4H-SiC (P6₃mc, No. 186), Ge-Al pair (Ge_Si–Al_Si), 4H polytype, charge 0, spin 1/2, on the hexagonal site of Si and the hexagonal site of Si, about C1 symmetry, nucleus: C with 3 Si at 1.88 Å and 1 Ge at 1.98 Å, 6.3 Å from the atom with the most spin by PBEsol on HSE06 geometries (remark: probably depends on the cell's size) -> isotropic ¹³C hyperfine coupling a 3.44 MHz, axial ¹³C hyperfine coupling b (A∥ = a + 2b) 5.87 MHz, net spin on the atom (in its Voronoi cell) 0.055 electrons